{"formula": "isolated Au adatom at the B-type step (triangular microfacet) on Ag(111)", "xc": "transition-state theory on r²SCAN+rVV10", "remark": "this method missed its lab check on barriers; the prefactor is assumed, and may be tenfold off", "per-path rate constant for interlayer exchange down the step at 25 °C [s⁻¹]": 8.6e+09, "per-path rate constant for interlayer exchange down the step at 100 °C [s⁻¹]": 2.3e+10}